DFT results

a-InGaZnO4 cooled at a rate of 3 × 10¹² K/s, Zn atom (bonded to 4 O and 1 H; to 4 O without the defect; 1.77 Å from the defect) at an O vacancy holding one H (charge +1; as H on metal; the missing O was bonded to 1 In, 1 Ga and 2 Zn; nearest metals Zn at 1.7 Å, Zn at 1.8 Å, Ga at 2.1 Å, In at 3.0 Å and Zn at 3.2 Å) | r²SCAN (remark: such values missed their lab check; a learned potential made the glass; includes a lasting rearrangement of the glass; the sign means little, as η is near 1) | ⁶⁷Zn NMR quadrupolar coupling parameter C_Q -10.7 MHz | asymmetry parameter of the nuclear quadrupole interaction 1
L12 TaRh3 | RPBE (remark: not checked against measurements) | ρ₀λ product (constant mean free path approximation) 9.98 ×10⁻¹⁶ Ω m²
the asymmetric 95° grain boundary (-1 -1 0)/(-1 0 1) in FeB-type TiSi | PBEsol + Landauer transport (remark: the same calculation in r2SCAN missed its lab check on pure metals' clean boundaries; may depend on the cell's size; may not be converged) | area-normalized resistance 5.54 fΩ m² | electron reflection coefficient R (mean) 58.4 % | Landauer conductance per unit area 0.1054 ×10¹⁵ S/m²
gaseous BiF3⁺, doublet, cation of: bismuth trifluoride | ωB97X-D3(BJ) | harmonic vibrational frequency of mode 1 of 6 (ascending order) 126 cm^-1 | harmonic vibrational frequency of mode 2 of 6 (ascending order) 130 cm^-1 | harmonic vibrational frequency of mode 3 of 6 (ascending order) 139 cm^-1 | harmonic vibrational frequency of mode 4 of 6 (ascending order) 587 cm^-1 | harmonic vibrational frequency of mode 5 of 6 (ascending order) 588 cm^-1 | harmonic vibrational frequency of mode 6 of 6 (ascending order) 603 cm^-1